Computed values

Task: estimate the HSE result for a lithium interstitial defect (Li(i)) in tetragonal ordered Mg0.5Zn0.5Se (space group P-4m2, No. 115) (alloy with an ordered atomic arrangement).
Answer: r_min(Li–Se), charge state q = +1 2.45 angstrom

Task: estimate the DD-RSH-CAM result for a lithium interstitial defect (Li(i)) in orthorhombic GeSe.
Answer: r_min(Li–Se), charge state q = +1 2.44 angstrom